Simulation summary

## Au5Zn4Ge (P4/mmm, no. 123)
HSE12s results
calculated band-gap energy: 0.00 eV

## AuNi5Te8 (I-4m2, no. 119), Co_{Ni} (4-fold site), 1 in 10
SevenNet-0 (machine-learned potential) results
substitutional energy: 0.29 eV

## Fe5Ga3 (Cmmm, no. 65), neutral H_{i}, 32-atom cell
r2SCAN+rVV10 results
N(E) within ~0.4 eV of EF: 0.476 states/eV per atom
spin polarization ratio near the Fermi energy: -36.89 %
total spin moment ms of the cell: 51.69 μ_B
largest atomic spin magnetic moment: 2.781 μ_B

## PdCuSn4 (Fmmm, no. 69), neutral B_{i}, 24-atom cell, from the pure elements
N12 results
remark: doubtful: it includes the strain energy of another functional's geometry
formation enthalpy: 1.98 eV

## CaAu (Cmcm, no. 63), neutral v_{Ca}, 24-atom cell, Au-rich
DFT (r2SCAN) results
formation enthalpy: 0.61 eV

## Sc2Cu2Sn(110) (Cmmm, no. 65), 11.9 Å film
DFT (r2SCAN) results
N(E) within ~0.2 eV of EF: 0.705 states/eV per atom

## SrNi2ZnF8(010) (Cmmm, no. 65), 10.5 Å film
HSEsol results
largest atomic spin magnetic moment: 1.797 μ_B

## Ca3Cu2Ga9 (Immm, no. 71), Si_{Ga} (6-fold site), 11.1% Si
hybrid DFT (HSE06) results
N(E) within ~0.4 eV of EF: 0.246 states/eV per atom